{"formula": "OH-terminated amorphous SiO2 (4.1 OH nm⁻²)", "case": "Si atom (in H3OSi; bonded to 2 H and O, and to O of the surface) of the adsorbed product of the step O-SiH2I* + H2O → O-SiH2(OH)* + HI (earlier: SiH2I2 binds at O-H and loses I as HI), coverage 0.69 per nm²", "xc": "PBEsol ΔSCF on r²SCAN+rVV10 geometries", "remark": "not checked against measurements; one small patch, and a learned potential made the glass; the surface is metastable, as it has a lower form; the product may have lower forms", "Si 2p3/2 core-level shift (CLS) referenced to Si with 2 H and 2 I neighbors in the free SiH2I2 molecule [eV]": -0.21}
{"formula": "InGaZnO4", "sg": "P2/m", "case": "N on O's site next to Sn on Ga's site, Ga and Zn ordered in rows, charge +1, spin 1/2, on the O site with 2 Ga and 2 Zn at a mean 2.03 Å, about C1 symmetry, nucleus: N with 1 Ga at 1.92 Å, 1 Zn at 1.98 Å and 1 Sn at 2.03 Å, part of the defect and with the most spin", "xc": "HSE06", "isotropic part of the nitrogen-14 hyperfine tensor [MHz]": 30.1, "nitrogen-14 anisotropic hyperfine parameter (A∥ − a)/2 [MHz]": 38.8, "¹⁴N quadrupole coupling constant e²qQ/h [MHz]": 4.19, "asymmetry parameter η": 0.47, "Voronoi spin population of the atom [electrons]": 0.833, "s-orbital spin population in the atom's PAW sphere [electrons]": 0.021}
{"formula": "gas-phase dissociative electron attachment e⁻ + SiCl3(dmae) → SiCl3 + dmae⁻", "case": "dmae: 2-dimethylaminoethoxo", "xc": "PBE0-D3(BJ)//ωB97X-D3(BJ)", "remark": "not checked against measurements", "thermodynamic energy threshold E_thr at 0 K [eV]": 3.13}
{"formula": "gas-phase protolysis Al(N(CH3)2)3 + HCOOH → Al(N(CH3)2)2(HCOO) + HN(CH3)2", "xc": "r²SCAN-D4//ωB97X-D3(BJ)", "ΔH_r(T = 298 K) [kJ mol⁻¹]": -109.6}
{"formula": "amorphous Ta2O5 with 4.7 OH per nm²", "case": "reaction O-H* + HfCl4 → O-HfCl3* + HCl at a full inhibitor layer of bis(dimethylamino)dimethylsilane (bound by SiMe2(NMe2)2 + H* → SiC4H12N* + C2H7N; 3.1 per nm²), less one molecule per cell,, 1.27 nm² cell, gas at 10 Pa", "xc": "transition-state theory on ωB97M-V//r²SCAN+rVV10", "remark": "not checked against measurements; one patch of a glass that a learned potential made; other bonds change too; the slab has a lower form; with estimated vibrations", "log10 of the reaction probability at 250 °C": -1.5}
{"formula": "a single Rh adatom at a B step (with a triangular microfacet), with Ti in every second site of its edge, of Rh(111)", "xc": "transition-state theory on RPBE with PBEsol's prefactor", "remark": "the same calculation in r2SCAN+rVV10 missed its lab check on barriers; the adatom is metastable, as it's lower once it enters or rearranges the surface; the added element's arrangement is assumed", "per-path rate constant for hopping along the foot of the step at 25 °C [s⁻¹]": 590, "per-path rate constant for hopping along the foot of the step at 100 °C [s⁻¹]": 46000, "per-path rate constant for hopping along the foot of the step at 250 °C [s⁻¹]": 6.4e+06, "per-path rate constant for hopping along the foot of the step at 400 °C [s⁻¹]": 1e+08}
{"formula": "fcc Al(111) with one surface Al vacancy per cell", "case": "111 Å² surface cell", "xc": "PBEsol + Boltzmann transport", "remark": "the same calculation in r2SCAN missed its lab check", "1 - p (0 for a specular surface)": 0.626, "surface-scattering contribution to the resistivity–thickness product per surface, thick-film limit [μΩ cm nm]": 5.59, "defect cross-section for diffuse scattering [Å²]": 15.1, "defect-induced increase in the resistivity-thickness product, scaled to a defect density of 1 nm⁻² [μΩ cm nm]": 1.35}
{"formula": "wurtzite GaN", "sg": "P63mc", "case": "Si on Ga's site, in its lowest form at each charge", "xc": "DD-r²SCAN", "remark": "not checked against measurements", "relaxation volume in charge state +1 with the Fermi level at the valence band maximum [Å^3]": -5.0, "defect relaxation volume in charge state +1 at E_F = E_CBM [Å^3]": 1.1, "dE_f/dε_∥ ((001) biaxial strain, tension positive, charge state +1, E_F = E_VBM) [meV/%]": 70, "dE_f/dε (uniaxial stress ∥ [100], tensile ε > 0, q = +1, E_F = E_VBM) [meV/%]": 23}
{"formula": "W adatom at a close-packed Ag(100) step", "xc": "RPBE", "remark": "the same calculation in r2SCAN+rVV10 missed its lab check on metal adatoms; the adatom is metastable, as it's lower once it enters or rearranges the surface", "adsorption energy of the adatom attached to the step from the lower terrace, free-atom reference (negative = bound) [eV]": -2.564}
{"formula": "gas-phase reaction InCl2(OSiH3) → InCl2 + OSiH3", "xc": "r²SCAN-D4//PBE0-D3(BJ)", "remark": "not checked against measurements", "BDE at 298 K [kJ mol⁻¹]": 332.9}
{"formula": "cubic CoSi2 (cobalt disilicide)", "sg": "Fm-3m", "case": "fluorite-type structure, under a constant hydrostatic pressure of 8 GPa, in tension along [111], other stresses relaxed, stress and strain counted from the hydrostatic state", "xc": "r2SCAN", "length of the most stretched Si–Si bond at 0% tensile strain [Å]": 2.624, "length of the most stretched Si–Si bond at 1% tensile strain [Å]": 2.642, "length of the most stretched Si–Si bond at 2.5% tensile strain [Å]": 2.669, "length of the most stretched Si–Si bond at 5% tensile strain [Å]": 2.718, "length of the most stretched Si–Si bond at 7.5% tensile strain [Å]": 2.776, "length of the most stretched Si–Si bond at 8.8% tensile strain [Å]": 2.806}
{"formula": "3C-SiC", "sg": "F-43m", "case": "Au on Si's site, neutral, 3 unpaired electrons, 1e20 defects/cm³", "xc": "HSE06 (partly with r²SCAN force constants) + T-matrix and Boltzmann transport", "remark": "the same calculation in r2SCAN missed its lab check; leaves out scattering by the defect's spin or reorientation; from a small supercell, whose images affect the defect strongly", "κ_L (300 K, defect mass perturbation only) [W/m-K]": 177, "lattice thermal conductivity κ_L at room temperature including only the force-constant perturbation of the defect [W/m-K]": 320}
{"formula": "negative-ion formation pathway Li(O2CH) + e⁻ → O2CH⁻ + Li in the gas phase", "xc": "ωB97M-V//ωB97X-D3(BJ)", "remark": "not checked against measurements", "thermodynamic energy threshold E_thr at 0 K [eV]": 1.90}
{"formula": "reaction Ti(N(CH3)2)4* → Ti(CH3NCH2)(N(CH3)2)3* + H* on Si-terminated C49-TiSi2(021) (axes a < c < b)", "xc": "optB88-vdW//rev-vdW-DF2", "remark": "this method puts whole depositions too far uphill", "reaction energy at infinite separation of the adsorbed species [eV]": -0.60}
{"formula": "hexagonal TaSi2 (tantalum disilicide)", "sg": "P6222", "case": "hop of a host Ta atom into an adjacent Ta vacancy, 3.24 Å jump with fractional vector 0.5, 0, -0.33", "xc": "PBEsol", "remark": "not checked against measurements", "energy barrier E_b [eV]": 5.56}
{"formula": "Si (elemental silicon)", "case": "defect pair of a substitutional nitrogen impurity and a lattice vacancy, charge 0, spin 1/2, about Cs symmetry, nucleus: Si with 4 Si at 2.34 to 2.38 Å, 5.9 Å from the atom with the most spin, mean of 2 alike", "xc": "HSE06", "remark": "the isotropic part lacks core polarization", "A_iso(²⁹Si) [MHz]": -19.6, "²⁹Si anisotropic HFCC A_aniso (A∥ = A_iso + 2A_aniso) [MHz]": -3.52}
{"formula": "gaseous Ge(OH)", "case": "name: hydroxogermanium", "xc": "ωB97X-D3(BJ)", "q_Hirshfeld(Ge) [e]": 0.18, "Hirshfeld (stockholder) charge of coordinated OH [e]": -0.18, "Ge Hirshfeld spin population": 0.93, "Hirshfeld spin population on the hydroxo ligand": 0.07}
{"formula": "monoclinic hafnium(IV) oxide", "case": "defect pair of a nitrogen substitutional on oxygen and a tin substitutional on hafnium, charge +4, at a 3-fold site of O, C1 symmetry", "xc": "PBEsol at r²SCAN's lattice", "⟨d(N–O)⟩ over 2 O neighbors of the defect N [Å]": 1.363}
{"formula": "the CsCl-type RhAl(110) / Si-terminated fluorite NiSi2(111) junction", "case": "listed from the bottom up, strained by up to 1.4%, each crystal's close-packed rows turned from the last one's by 9°", "xc": "r2SCAN", "remark": "an idealized interface", "interlayer spacing (between the lower RhAl and the upper NiSi2) [Å]": 2.08, "minimum interatomic distance d_min(Al–Si) from the lower RhAl slab to the upper NiSi2 slab [Å]": 2.41, "minimum interatomic distance d_min(Al–Ni) from the lower RhAl slab to the upper NiSi2 slab [Å]": 2.77, "minimum interatomic distance d_min(Rh–Si) from the lower RhAl slab to the upper NiSi2 slab [Å]": 2.30, "minimum interatomic distance d_min(Rh–Ni) from the lower RhAl slab to the upper NiSi2 slab [Å]": 2.72}
{"formula": "bare Mo(110)", "case": "Al atom (bonded to O and 2 C, and to 2 Mo of the surface) of intact adsorbed AlMe2(OiPr), coverage 0.89 per nm²", "xc": "r²SCAN+rVV10", "remark": "at best metastable, as a reacted form is lower", "d(Al–O) [Å]": 1.89, "minimum Al–C bond length [Å]": 1.97, "longest Al–C bond length [Å]": 2.08, "shortest adsorbate–surface Al–Mo distance [Å]": 2.66, "length of the longest bond from aluminum to surface molybdenum [Å]": 2.84, "vertical position with respect to the top non-H surface atom prior to adsorption [Å]": 2.3}
{"formula": "elementary step PH(ads) → H(ads) + P(ads) on the Si-terminated (011) surface of MnP-type RhSi (axes b < a < c)", "xc": "RPBE//rev-vdW-DF2", "transition-state energy relative to the adsorbed reactant [eV]": 0.56}
{"formula": "hydroxylated α-Al2O3(0001) (15.3 bridging OH/nm²)", "case": "surface O atom (bonded to H and 2 Al, and to Hf of the adsorbate; donating 2 H bonds to O; level with the adsorbate-free surface's top heavy atom; O-Al 1.85 to 2.06 Å, O-adsorbate Hf 2.30 Å) beside the adsorbed product of the step O-HfCl3* + H2O → O-HfCl2(OH)* + HCl (earlier: HfCl4 binds at O-H and loses Cl as HCl), coverage 0.73 per nm²", "xc": "r²SCAN ΔSCF on r²SCAN+rVV10 geometries", "remark": "its lab check passed, but had no case like this; the product may have lower forms", "oxygen 1s ionisation energy referred to the adsorbate-free surface's vacuum level after calibration against a single measured line [eV]": 535.93, "XPS chemical shift of O 1s from the substrate component [eV]": 1.69, "O 1s initial-state shift vs. the substrate line [eV]": 1.20, "O 1s XPS shift due to final-state effects, measured from the substrate's own peak [eV]": 0.49}
{"formula": "solid Ru(C10H18N2P)2(nbd) (C10H18N2P has SMILES CC(C)(C)c1n[n-]c(C(C)(C)C)p1)", "case": "molecular crystal, space group P-1, 2 formula units per primitive cell, an ordered model of a disordered crystal", "xc": "r²SCAN+rVV10//rev-vdW-DF2", "remark": "the same calculation in rev-vdW-DF2 missed its lab check on differences between like compounds", "static sublimation energy without vibrational contributions [kJ mol⁻¹]": 158.8, "enthalpy of sublimation at 298 K, estimated as the static sublimation energy minus 2RT [kJ mol⁻¹]": 153.9}
{"formula": "a 3-atom Sb cluster on Ru(0001)", "case": "lowest flat-lying form", "xc": "r²SCAN+rVV10", "d_min(Sb-Sb) in the cluster [Å]": 3.36, "closest contact with a surface Ru atom [Å]": 2.62, "net atomic charge summed over the cluster, Bader method [e]": 0.56, "total Hirshfeld spin moment of the cluster [Bohr magnetons]": 0.0, "cluster adhesion energy referenced to the unrelaxed gas-phase cluster in its supported shape (positive means bound) [eV]": 12.05}
{"formula": "F (interstitial) at the (110) NiAl // (0001) Ru coincidence interface", "case": "one solute atom per 0.93 nm², matched at 8:15 surface cells, rotated by 30°, Ru strained by -0.2% and -2.2%", "xc": "r2SCAN", "remark": "not checked against measurements; an idealized interface, with no sites tried inside the Ru; the conductor would break within itself first", "E_seg^FS, interstitial solute from bulk NiAl to the NiAl fracture surface (negative = bound) [eV]": -3.84}
{"formula": "orthorhombic Zr2CuGe4", "sg": "Cmcm", "case": "r2SCAN structure, axes c < a < b", "xc": "LAK + Boltzmann transport with a constant mean free path", "remark": "the same calculation in r2SCAN missed its lab check; so anisotropic that a polycrystal's value can lie far from the mean", "low-field Hall coefficient R_0 for H ∥ a at T = 295 K [×10⁻¹⁰ m³/C]": 11.6, "ordinary low-field Hall coefficient R_H for B ∥ b at 295 K (negative for electrons) [×10⁻¹⁰ m³/C]": 2.50, "low-field ordinary Hall coefficient R_H at 295 K for B ∥ c [×10⁻¹⁰ m³/C]": 12.6, "ordinary Hall effect (OHE) coefficient averaged over orientations at 295 K (weak field, negative for electrons) [×10⁻¹⁰ m³/C]": 8.90}
{"formula": "initially bare Ir(111), after adsorbing 23.6 F per nm²", "case": "removal of one surface atom as IrF4(g), 0.76 nm² cell", "xc": "rev-vdW-DF2//r²SCAN+rVV10", "remark": "not checked against measurements; a rebuilt layer, which a real surface needn't reach; an upper bound", "E_removal (easiest site found, any ligands from the surface) [eV]": 0.88}
{"formula": "N-substituted o-ZrO2 (Pca2₁, polar) with N on 3.12% of anion sites and compensating vacancies on 1.56% of O sites", "case": "(001) film at 0% biaxial strain, Zr32O61N2 cell", "xc": "r²SCAN+rVV10", "density [g/cm^3]": 5.984, "effective frequency of the polar lattice vibrations [1/cm]": 308}
{"formula": "gas-phase protolysis Ru(EtCp)(dmpd) + HCl → Ru(dmpd)Cl + EtCpH", "case": "EtCpH: 1-ethylcyclopentadiene, dmpd: 2,4-dimethylpentadienyl", "xc": "ωB97X-D3(BJ)", "length of the newly formed H–C bond in the second product [Å]": 1.11, "Mayer bond order of the new H-C bond in the second product": 0.92}
{"formula": "N + Fe system (two neutral atoms in free space)", "case": "lowest electronic state found, relative to the separate atoms", "xc": "scalar-relativistic LDA", "remark": "not checked against measurements", "E_int at R = 0.4 Å [eV]": 741.1, "E_int at R = 0.45 Å [eV]": 532.8, "E_int at R = 0.5 Å [eV]": 380.8, "E_int at R = 0.6 Å [eV]": 191.0, "E_int at R = 0.7 Å [eV]": 97.04, "E_int at R = 0.8 Å [eV]": 49.85}
{"formula": "an O vacancy near the interface of amorphous Al2O3 on amorphous InGa3Zn2O8", "case": "5.1 Å into the amorphous Al2O3 from interface 2, total charge +2, reaction: H in the O vacancy + H on a nearby anion → the vacancy + H2", "xc": "r2SCAN", "remark": "one path at one site in one model; the reactants have a lower arrangement; only H's modes are counted; not checked against measurements", "ZPE correction to the forward barrier (H) [eV]": -0.124, "forward-barrier shift from zero-point motion with deuterium [eV]": -0.088, "ΔZPE‡_rev (H) [eV]": -0.041, "ZPVE correction to the reverse reaction barrier with D [eV]": -0.029, "change in reaction energy due to zero-point energy, for hydrogen [eV]": -0.083, "ZPE correction to the reaction energy (D) [eV]": -0.059}
{"formula": "Ag-for-Cu substitution in amorphous Cu50Zr50", "case": "mean over sites", "xc": "r2SCAN", "remark": "not checked against measurements; a learned potential made the glass", "E_sub with μ_Ag and μ_Cu set to the bulk elements [eV]": 0.58}